compound, system, method, remark, result
"H-covered Rh(100) at a coverage of 3.5 H atoms/nm², starting from the clean surface", "reaction 1/2 H2(g) → H(surface), 1.15 nm² surface cell", r²SCAN+rVV10, this method missed its lab check; its electronic state is in doubt, mean energy of reaction for building up this coverage from zero -0.64 eV; average reaction energy from 0.9 per nm² to this coverage -0.64 eV
initially bare α-Al2O3(1-102) with 8.2 × 10¹⁴ O atoms/cm² each replaced by 2 F, "reaction O(surface) + 2 HF(g) → 2 F(surface) + H2O(g), 1.22 nm² surface cell", rev-vdW-DF2//r²SCAN+rVV10, "not checked against measurements; a rebuilt layer, which a real surface needn't reach", mean energy of reaction for building up this coverage from zero -2.00 eV; average reaction energy from 6.6 per nm² to this coverage -1.92 eV
"GaN(0001) surface with 3/4 ML NH2 and 1/4 ML NH3 atop Ga, after substitution of Br for 1.0 NH2 per nm²", "reaction NH2(surface) + HBr(g) → Br(surface) + NH3(g), 1.05 nm² surface cell", r²SCAN+rVV10, not checked against measurements; the polar slab has an unscreened field, mean energy of reaction for building up this coverage from zero -1.29 eV
"germanium (100)-(2×1) with a single chlorine on each dimer atom, after 6.3 Cl per nm² are replaced by fluorine", "reaction Cl(surface) + HF(g) → F(surface) + HCl(g), 1.28 nm² surface cell", r²SCAN+rVV10, this method missed its lab check on metals, mean energy of reaction for building up this coverage from zero 0.34 eV; average reaction energy from 4.7 per nm² to this coverage 0.35 eV
"I adsorbed on clean Si(111)-2×2 (adatom and rest-atom structure), 3.9 atoms/nm²", "reaction 1/2 I2(g) → I(surface), 1.53 nm² surface cell", rev-vdW-DF2//r²SCAN+rVV10, "r2SCAN+rVV10 missed its lab check on metals; a rebuilt layer, which a real surface needn't reach", mean energy of reaction for building up this coverage from zero -1.86 eV; average reaction energy from 2.6 per nm² to this coverage -1.79 eV
"α-quartz SiO2(10-10) with 7.6 vicinal silanols per nm², after replacing 7.6 OH per nm² by F", "reaction OH(surface) + 1/2 F2(g) → F(surface) + 1/2 O2(g) + 1/2 H2(g), 1.31 nm² surface cell", rev-vdW-DF2//r²SCAN+rVV10, not checked against measurements, mean energy of reaction for building up this coverage from zero -0.48 eV
originally bare cubic-phase TaN(100) in which 5.2 N per nm² were replaced by 2 O apiece, "reaction N(surface) + 2 H2O(g) → 2 O(surface) + NH3(g) + 1/2 H2(g), 0.77 nm² surface cell", RPBE//r²SCAN+rVV10, "not checked against measurements; a rebuilt layer, which a real surface needn't reach; the slab may be too thin; the starting surface has a lower form", mean energy of reaction for building up this coverage from zero -2.96 eV; average reaction energy from 2.6 per nm² to this coverage -2.97 eV
"InP (110) surface, bare before adsorption, with 2.7 × 10¹⁴ I atoms/cm² adsorbed", "reaction I(g) → I(surface), 1.47 nm² surface cell", rev-vdW-DF2//r²SCAN+rVV10, "r2SCAN+rVV10 missed its lab check on metals; a rebuilt layer, which a real surface needn't reach", mean energy of reaction for building up this coverage from zero -2.43 eV
initially clean amorphous InGaZnO4 with 6.0 O atoms per nm² each replaced by 2 Cl, "reaction O(surface) + 2 HCl(g) → 2 Cl(surface) + H2O(g), 1.16 nm² surface cell", r²SCAN+rVV10, "not checked against measurements; a rebuilt layer, which a real surface needn't reach; one patch of a glass that a learned potential made", average reaction energy from 3.4 per nm² to this coverage -1.49 eV
"initially bare GaAs(110), after adsorbing 22.2 F per nm²", "reaction 1/2 F2(g) → F(surface), 1.35 nm² cell", rev-vdW-DF2//r²SCAN+rVV10, "r2SCAN+rVV10 missed its lab check on metals; a rebuilt layer, which a real surface needn't reach", mean energy of reaction for building up this coverage from zero -3.20 eV; average reaction energy from 17.7 per nm² to this coverage -3.15 eV
"I-covered Ru(0001) at a coverage of 7.9 I atoms/nm², starting from the clean surface", "reaction 1/2 I2(g) → I(surface), 0.76 nm² surface cell", rev-vdW-DF2//r²SCAN+rVV10, r2SCAN+rVV10 missed its lab check, mean energy of reaction for building up this coverage from zero -1.67 eV; average reaction energy from 5.3 per nm² to this coverage 0.03 eV
"HfN (100) surface, bare before adsorption, with 1.2 × 10¹⁴ F atoms/cm² adsorbed", "reaction HF(g) → F(surface) + 1/2 H2(g), 0.81 nm² surface cell", RPBE//r²SCAN+rVV10, not checked against measurements, mean energy of reaction for building up this coverage from zero -2.31 eV